Cu on the Si site at the (111) twin boundary in MnP-type NiSi, 2.63 solute atoms per nm² by DFT (r2SCAN) (remark: the solute's site lies off the boundary plane) → nearest-neighbor Cu-Si distance (shortest) 2.19 angstrom, nearest-neighbor Cu-Ni distance (shortest) 2.35 angstrom, q_Bader(Cu solute) -0.14 e, grain boundary expansion relative to the clean boundary, measured along the boundary normal -0.13 angstrom